Computed values

According to DFT (PBEsol), a sheet of monoclinic CoNiO$_4$ (cobalt nickel oxide) (space group P2/m, no. 10) (layer count 3) has a work function Φ of 7.65 eV.
According to DFT (PBE), the (11-20) surface of CSi3 (space group R3m) (10.2 Å film) has a work function Φ of 4.70 eV.
According to DFT (PBEsol), a (110) slab of cubic Co-Pt-Ag-Al compound CoPtAgAl (space group F-43m, no. 216) (4.3 Å slab) has a work function Φ of 4.69 eV.
At the PBE+D3(BJ) level, a sheet of rhombohedral NbS$_2$ (niobium sulfide) (space group R-3m, no. 166) (layer count 4) shows a work function Φ of 5.36 eV.
According to DFT (PBE), a (10-10) slab of hexagonal Hf-Rh-Ga compound HfRhGa (space group P-62m, no. 189) (12.5 Å slab) has a work function Φ of 4.19 eV.
At the DFT (PBE) level, a (110) slab of rock salt YN (8.7 Å slab) shows a work function Φ of 2.62 eV.
At the PW91 level, a (0001) film of Al-Ni compound Al$_3$Ni$_2$ (≈10 Å thick, Al → Pt substitution at the outermost Al sites) shows a work function Φ of 4.12 eV.
According to DFT (PBE), a (010) slab of MnP-type PtGe (space group Pnma, no. 62) (5.6 Å slab) has a work function Φ of 4.74 eV.